Calculated properties

Formula; System; Functional; Remark; Ionization energy [eV]
BiSbSTe2; sheet; PBE+D3(BJ); doubtful; 5.09